crystal, system, method, remark, calculated band gap (counting any defect levels) [eV]
"hexagonal ZnO (layered, basal planes fixed flat) with 8.33% Na cation-site occupancy and a compensating O-site vacancy fraction of 4.17%", "fully relaxed Zn₄₄Na₄O₄₆ supercell, one special quasi-random structure", DFT (r2SCAN), the same calculation in HSE06 missed its lab check, 1.06